Calculated properties

r2SCAN+rVV10 gives an F atom (bonded to 3 Rh of the surface; one of 2 alike) of reacted NF3 (split into N (on Rh) and 3 × F (on Rh)) on adsorbate-free Rh(111) (areal coverage of 1.01 per square nanometer) (remark: other products may be lower) a shortest F–Rh_surf bond distance of 2.18 Å, a d_max(F–Rh) to the surface of 2.27 Å and a height z (z = 0 at the top heavy atom of the adsorbate-free surface) of 1.6 Å.